At the HSE06+SOC level, p-type carriers in monoclinic Ag₃RbS₂ (C2/m) shows a highest power factor over relaxation time (300 K) of 11 ×10¹⁰ W/(m K² s), a highest power factor over relaxation time (600 K) of 22 ×10¹⁰ W/(m K² s) and a highest power factor over relaxation time (900 K) of 34 ×10¹⁰ W/(m K² s).
At the r2SCAN level, monoclinic Si (P2₁/m) shows a highest polar longitudinal frequency of 514 cm-1. In the lab, Si (Fd-3m) shows a zone-centre LO phonon of 518 cm⁻¹ (300 K).
According to r2SCAN+SOC, electron carriers in baddeleyite-type TaON has a highest power factor over relaxation time (with a coefficient of at least 100 microvolt per K, 300 K) of 3.8 ×10¹⁰ W/(m K² s).
At the r2SCAN level, natisite-type TiNa₂GeO₅ shows an electron Frohlich coupling of 6.93, a hole Frohlich coupling of 6.60 and a mean longitudinal polar phonon of 58 meV.
According to r2SCAN, orthorhombic Ti₂MgO₅ (Cmc2₁) (300 K) has a lattice thermal conductivity within one 100 nm grain (a) of 5.2 W/(m K), a lattice thermal conductivity within one 100 nm grain (b) of 3.2 W/(m K) and a lattice thermal conductivity within one 100 nm grain (c) of 4.1 W/(m K).
At the r2SCAN level, Ca2GaTaO6 (P21/c) (at 600 K) shows a frequency below which heat is carried in 100 nm grains (50%) of 86 cm-1 and a frequency below which heat is carried in 100 nm grains (90%) of 351 cm-1.
According to r2SCAN+SOC, tetragonal HfBa₂Te₂S₂ (I4/mmm) (remark: The undoped crystal's own electrons and holes change the coefficient by 10 μV/K or more up to 10¹⁸ per cm³ at 300 K, up to 10¹⁹ at 600 K and up to 10²⁰ at 900 K, and the second set's often at heavier doping and lower temperature too. Those values, of which some even have their sign reversed, hang on the gap, and on giving electrons and holes the same relaxation time. r2SCAN usually makes a gap too narrow. HSE06 gives these bands a gap of 0.56 eV) has a undoped conductivity over relaxation time (a, 300 K) of 0.017 ×10¹⁸ per Ω m s, a undoped conductivity over relaxation time (a, 600 K) of 0.50 ×10¹⁸ per Ω m s, a undoped conductivity over relaxation time (a, 900 K) of 2.0 ×10¹⁸ per Ω m s, a undoped conductivity over relaxation time (c, 300 K) of 0.010 ×10¹⁸ per Ω m s, a undoped conductivity over relaxation time (c, 600 K) of 0.25 ×10¹⁸ per Ω m s and a undoped conductivity over relaxation time (c, 900 K) of 0.81 ×10¹⁸ per Ω m s.
At the r2SCAN level, tetragonal Mo₄ErNa₅O₁₆ (I4₁/a) shows a static dielectric constant of 7.7.
At the r2SCAN level, In2AlN3 (Cmc21) shows an elastic constant (C11) of 280 GPa, an elastic constant (C12) of 122 GPa, an elastic constant (C13) of 97.5 GPa, an elastic constant (C22) of 273 GPa, an elastic constant (C23) of 99.3 GPa and an elastic constant (C33) of 275 GPa.
According to r2SCAN+rVV10, monoclinic IrSrCl₆ (C2/c) (remark: may be too low, without LO-TO splitting) has a highest phonon frequency of 356 cm-1.
According to r2SCAN, hexagonal Pt₃NaB (P6/mmm) has a highest phonon energy of 76 meV.
According to r2SCAN, orthorhombic InPdAgO₄ (Imma) has a mean on site force constant (Ag) of 68 N/m, a mean on site force constant (Pd) of 543 N/m, a mean on site force constant (In) of 252 N/m and a mean on site force constant (O) of 196 N/m.
According to r2SCAN, Nd2O2Te (I4/mmm) has a strongest infrared line of 348 cm-1, a strongest infrared line's intensity of 2724 km/mol, a total infrared intensity of 4214 km/mol and a highest polar longitudinal frequency of 537 cm-1.
At the HSE06+SOC level, p-type carriers in monoclinic Zr₂BaF₁₀ (C2/c) (remark: The holes are so heavy that they may hop rather than move in bands, which the calculation assumes) shows a Seebeck coefficient at 900 K (doping 1e+18 per cm³) of 881 μV/K, a Seebeck coefficient at 900 K (doping 1e+19 per cm³) of 683 μV/K, a Seebeck coefficient at 900 K (doping 1e+20 per cm³) of 484 μV/K and a Seebeck coefficient at 900 K (doping 1e+21 per cm³) of 288 μV/K.
According to r2SCAN, triclinic Al₂BaSiS₆ (P1) has a highest phonon frequency of 566 cm-1, a highest longitudinal phonon frequency at gamma of 566 cm-1, a mean phonon frequency of 264 cm-1, a Debye temperature of the mean phonon frequency of 507 K, a widest phonon gap of 64 cm-1 and a zero point energy of 49.1 meV/atom.
At the r2SCAN+SOC level, electrons in CaMgSi2O6 (C2/c) shows a Seebeck coefficient at 600 K (doping 1e+18 per cm³) of -490 μV/K, a Seebeck coefficient at 600 K (doping 1e+19 per cm³) of -295 μV/K and a Seebeck coefficient at 600 K (doping 1e+20 per cm³) of -122 μV/K.
According to r2SCAN, monoclinic Er₂SiO₅ (P2₁/c) has a rms displacement along one axis at 298 K (Er) of 0.065 Å, a rms displacement along one axis at 298 K (Si) of 0.061 Å and a rms displacement along one axis at 298 K (O) of 0.081 Å.
According to HSE06+SOC, p-type carriers in tetragonal KSrAsO₄·8H₂O (I4₁md) (remark: The holes are so heavy that they may hop rather than move in bands, which the calculation assumes) has a Seebeck coefficient at 300 K (doping 1e+18 per cm³) of 746 μV/K, a Seebeck coefficient at 300 K (doping 1e+19 per cm³) of 548 μV/K, a Seebeck coefficient at 300 K (doping 1e+20 per cm³) of 350 μV/K and a Seebeck coefficient at 300 K (doping 1e+21 per cm³) of 156 μV/K.
At the r2SCAN level, trigonal CaAs₂O₆ (P3̄1m) (600 K) shows a median free path (heat carriers) of 14 nm, a median speed (heat carriers) of 3.7 km/s and a median lifetime (heat carriers) of 4.0 ps.
At the r2SCAN level, triclinic Ga₂MnSe₂S₂ (P1) (600 K) shows a lattice thermal conductivity of 3.9 W/(m K), an isotopically pure lattice thermal conductivity of 3.9 W/(m K), a lattice thermal conductivity in 100 nm grains of 2.4 W/(m K), a lattice thermal diffusivity of 2.3 mm²/s, an isochoric heat capacity of 1.72 MJ/(m³ K) and a heat capacity weighted anharmonic linewidth percent of frequency of 2.6.
According to r2SCAN+U, tapiolite-(Mn) (Ta₂MnO₆) (600 K) has a median free path (heat carriers) of 8.1 nm, a median speed (heat carriers) of 2.8 km/s and a median lifetime (heat carriers) of 2.7 ps.
According to r2SCAN+U, Mg2FeRuO6 (R3) has a vibrational free energy (50 K) of 72 meV/atom, a vibrational free energy (100 K) of 71 meV/atom, a vibrational free energy (200 K) of 66 meV/atom, a vibrational free energy (298 K) of 53 meV/atom, a vibrational free energy (600 K) of -21 meV/atom and a vibrational free energy (1000 K) of -173 meV/atom.
At the r2SCAN level, tetragonal Zr₄HfC₅ (I4/mmm) shows a formation energy of -1.02 eV per atom.
At the r2SCAN level, orthorhombic FeBaN₂ (Cmce) (remark: without LO-TO splitting) shows a highest zone-center phonon frequency of 773 cm⁻¹.